DFT results

## free-standing (011) slab of polar orthorhombic (Pca21) ZrO2 with 8 cation layers, polar c axis, 38 Å² surface cell with 3 H2O adsorbed per face and 1 H⁺ moved from the P+ face to the P− face
r2SCAN+rVV10 results
remark: not checked against measurements
surface stress along the cell's 5.27 Å edge (positive if tensile): -0.42 N/m
surface stress perpendicular to the cell's 5.27 Å edge (positive if tensile): 1.08 N/m
magnitude of the shear surface stress along the cell's 5.27 Å edge: 0.04 N/m

## M-phase (P21/c) Hf0.5Zr0.5O2 (110) film with 8 layers of metal ions and vacuum on both sides, alternating Hf and Zr planes, 1 O replaced by NH per 38 Å² cell on each surface
r2SCAN+rVV10 results
remark: not checked against measurements
surface stress along the cell's 5.27 Å edge (positive if tensile): -3.14 N/m
surface stress perpendicular to the cell's 5.27 Å edge (positive if tensile): 1.48 N/m
magnitude of the shear surface stress along the cell's 5.27 Å edge: 0.05 N/m